First-principles data

compound, space group, case, theory, result, observed
AgZnInTe3, Cm, "neutral Ag vacancy, Ag-rich", r2SCAN+rVV10, energy of formation 0.29 eV, -
orthorhombic VZn2N3, Cmc21, Ga dopant on a Zn site, "the study of a defect (r2SCAN, against HSE06's band edges)", defect formation energy at mid-gap under the most favorable growth conditions -0.25 eV, -
kesterite ZnAg2GeS4, I-4, -, an optimally tuned hybrid with spin-orbit coupling, computed band gap 2.49 eV, "ZnAg2GeS4 (tetragonal, I-42m): band gap 2.5 eV"
orthorhombic CrInO3, Pnma, -, "r2SCAN+U+rVV10, without spin-orbit coupling, averaged at 300 K, over all directions", avg. mh* 3.53 m₀, -
rhombohedral Ba3SeO6, R-3, (21-31) surface, DFT (r2SCAN), surface energy γ 0.72 J/m2, -
Sr2CuSn3, Fmmm, -, DFT (r2SCAN), shear modulus G 29 GPa; Young's modulus of elasticity 72 GPa, -
orthorhombic Pd2V, Immm, -, DFT (r2SCAN), shear modulus G 78 GPa; Young's modulus of elasticity 203 GPa, -
rhombohedral InZr2N, R-3m, -, DFT (r2SCAN), shear modulus G 77 GPa; Young's modulus of elasticity 196 GPa, -
triclinic ordered AgGa0.0625Al0.9375Te0.5Se1.5, P1, (1-32) surface, DFT (r2SCAN), surface energy γ 0.37 J/m2, -
monoclinic VNi2Te3, P21/m, -, "a learned potential, on slabs that it relaxed and DFT didn't", "average surface energy of the equilibrium crystal shape from slabs relaxed with a machine-learned potential rather than DFT 0.435 J/m2; fractional contribution of the dominant facet family to the Wulff surface area, using MLFF-relaxed rather than DFT-relaxed slabs 54 %; equilibrium crystal shape (ECS) flatness (slabs relaxed by ML potential, not DFT) 3.44; elongation of the equilibrium crystal shape from slabs relaxed with a machine-learned potential rather than DFT 1.12; sphericity of the equilibrium crystal shape from slabs relaxed with a machine-learning potential rather than DFT 0.71", -
monoclinic In12Sb3PO28, C2/m, -, hybrid DFT (HSE06), volume 11.7 A^3/atom, -
Ga6SnTe10, C2, -, hybrid DFT (HSE06), computed band gap 1.25 eV, -
tetragonal lanthanum copper oxytelluride (LaCuOTe), P4/nmm, -, DFT (r2SCAN), formation enthalpy -2.08 eV atom⁻¹, -
Y7OsPd40Sn8, I4/mmm, no spin, DFT (r2SCAN), volume 17.8 A^3/atom, -
monoclinic Ga15NiSi8Te8, C2, -, r2SCAN+rVV10, magnetization M 0.00 μB per atom, -
orthorhombic In2BaTe2S2, Cccm, -, hybrid DFT (HSE06), computed smallest valence-to-conduction band separation at the same k-point 2.73 eV; computed energy gap including spin-orbit interaction 2.40 eV, -